Computed values

Crystal, Symmetry, Theory, Result
Mo2H3, P-3m1, r²SCAN, net magnetization 0.00 Bohr magnetons per atom
CsRb2Ag3Sb2, R3m, r²SCAN, crystallographic density Dx 5.09 g/cm3; energy relative to the most stable decomposition products 29 meV per atom; atomization energy per atom 2.39 eV atom⁻¹
MgGeO3, Ibca, "r2SCAN, averaged at 300 K", average effective mass of holes 7.92 m_e
Ti3B4, Immm, isotropic Eliashberg theory in r2SCAN, Tc obtained from the isotropic Eliashberg equations with the r²SCAN functional 0.0 K
LiAl2, I4/mmm, r²SCAN, net magnetization 0.00 Bohr magnetons per atom
ScAl2N3, Cmc2_1, r²SCAN, crystallographic density Dx 3.39 g/cm3; energy relative to the most stable decomposition products 119 meV per atom; atomization energy per atom 5.96 eV atom⁻¹
elpasolite Cs2NaBiF6, Fm-3m, "HSE06, of the electrons alone, at long wavelengths", birefringence δ 0.000; refractive index 1.520
ZrCuSn, P6_3mc, PBEsol, intrinsic resistivity at 300 K 49.1 μΩ cm